Calculated properties

At the r²SCAN level, NiCu12Au3 (P4/mmm) shows a mean Bader basin volume (Ni) of 11.6 Å³, a mean Bader basin volume (Cu) of 11.3 Å³ and a mean Bader basin volume (Au) of 17.9 Å³.
At the r²SCAN level, Ce1 Ge2 Rh2 (#139) shows a mean Bader basin volume (Ce) of 20.3 Å³, a mean Bader basin volume (Rh) of 18.6 Å³ and a mean Bader basin volume (Ge) of 16.8 Å³.
According to r²SCAN, Ag1 Ca2 Zn6 (#225) has a mean Bader basin volume (Ca) of 14.5 Å³, a mean Bader basin volume (Ag) of 23.2 Å³ and a mean Bader basin volume (Zn) of 20.7 Å³.
At the r2SCAN+rVV10 level, Bi4 Pd1 Pt1 (#123) shows a mean Bader basin volume (Pd) of 21.1 Å³, a mean Bader basin volume (Pt) of 24.3 Å³ and a mean Bader basin volume (Bi) of 27.5 Å³.
At the r2SCAN+rVV10 level, C₂₂H₈F₈ (#2) shows a mean Bader basin volume (C) of 9.6 Å³, a mean Bader basin volume (H) of 6.4 Å³ and a mean Bader basin volume (F) of 14.7 Å³.
At the r²SCAN level, Co2 Ga1 Mg3 (#227) shows a mean Bader basin volume (Mg) of 7.6 Å³, a mean Bader basin volume (Co) of 27.2 Å³ and a mean Bader basin volume (Ga) of 18.2 Å³.
At the r²SCAN level, Cr3 Pd12 Ti1 (#123) shows a mean Bader basin volume (Ti) of 9.4 Å³, a mean Bader basin volume (Cr) of 10.8 Å³ and a mean Bader basin volume (Pd) of 16.2 Å³.
At the r²SCAN level, Ni3 Rb2 Se4 (#70) shows a mean Bader basin volume (Rb) of 28.2 Å³, a mean Bader basin volume (Ni) of 15.1 Å³ and a mean Bader basin volume (Se) of 30.7 Å³.
At the r2SCAN+rVV10 level, NiH6I2 (C2/m) shows a mean Bader basin volume (Ni) of 14.5 Å³, a mean Bader basin volume (H) of 9.7 Å³ and a mean Bader basin volume (I) of 44.2 Å³.
According to r²SCAN, hexagonal InGaO₃ (#194) has a mean Bader basin volume (In) of 11.4 Å³, a mean Bader basin volume (Ga) of 8.0 Å³ and a mean Bader basin volume (O) of 12.7 Å³.
According to r²SCAN, Hf6Fe2N (P21/c) has a mean Bader basin volume (Hf) of 17.0 Å³, a mean Bader basin volume (Fe) of 21.8 Å³ and a mean Bader basin volume (N) of 11.7 Å³.
According to r²SCAN, Al2 Ni1 S4 (#74) has a mean Bader basin volume (Ni) of 13.2 Å³, a mean Bader basin volume (Al) of 4.5 Å³ and a mean Bader basin volume (S) of 25.0 Å³.
According to r²SCAN, Cu2 Ni1 Zn6 (#164) has a mean Bader basin volume (Ni) of 12.7 Å³, a mean Bader basin volume (Cu) of 12.7 Å³ and a mean Bader basin volume (Zn) of 12.8 Å³.
At the r²SCAN level, Al1 Ba1 Ga2 Ge1 (#44) shows a mean Bader basin volume (Ba) of 26.2 Å³, a mean Bader basin volume (Ga) of 22.3 Å³, a mean Bader basin volume (Al) of 14.8 Å³ and a mean Bader basin volume (Ge) of 28.2 Å³.
According to r2SCAN+rVV10, Eu1 I8 K6 (#225) has a mean Bader basin volume (K) of 22.9 Å³, a mean Bader basin volume (Eu) of 22.5 Å³ and a mean Bader basin volume (I) of 60.3 Å³.
At the r2SCAN+rVV10 level, Pd1 Ta1 Te5 (#63) shows a mean Bader basin volume (Pd) of 18.2 Å³, a mean Bader basin volume (Ta) of 14.7 Å³ and a mean Bader basin volume (Te) of 32.8 Å³.
At the r²SCAN level, K2AgRhF6 (Fm-3m) shows a mean Bader basin volume (K) of 20.6 Å³, a mean Bader basin volume (Ag) of 17.1 Å³, a mean Bader basin volume (Rh) of 11.9 Å³ and a mean Bader basin volume (F) of 14.8 Å³.
At the r2SCAN+rVV10 level, ordered Cs₀.₄Li₀.₆I (#12) shows a mean Bader basin volume (Cs) of 39.9 Å³, a mean Bader basin volume (Li) of 4.2 Å³ and a mean Bader basin volume (I) of 57.0 Å³.
According to r2SCAN+rVV10, Ba1 Cu1 Pu1 Te3 (#63) has a mean Bader basin volume (Ba) of 28.4 Å³, a mean Bader basin volume (Cu) of 16.6 Å³, a mean Bader basin volume (Pu) of 22.4 Å³ and a mean Bader basin volume (Te) of 41.1 Å³.
At the r²SCAN level, Zr3Rh2IrZn3 (P-62m) shows a mean Bader basin volume (Zr) of 14.0 Å³, a mean Bader basin volume (Rh) of 22.3 Å³, a mean Bader basin volume (Ir) of 22.2 Å³ and a mean Bader basin volume (Zn) of 14.3 Å³.
At the r2SCAN+rVV10 level, H2 S1 (#57) shows a mean Bader basin volume (H) of 6.3 Å³ and a mean Bader basin volume (S) of 29.5 Å³.
According to r2SCAN+rVV10, Br2 Ge1 (#64) has a mean Bader basin volume (Ge) of 17.5 Å³ and a mean Bader basin volume (Br) of 35.6 Å³.
According to r²SCAN, Ag1 Cu3 (#15) has a mean Bader basin volume (Cu) of 12.1 Å³ and a mean Bader basin volume (Ag) of 15.5 Å³.
According to r²SCAN, As1 Pd3 Sb2 Sr2 (#71) has a mean Bader basin volume (Sr) of 19.4 Å³, a mean Bader basin volume (Pd) of 23.2 Å³, a mean Bader basin volume (Sb) of 26.0 Å³ and a mean Bader basin volume (As) of 28.8 Å³.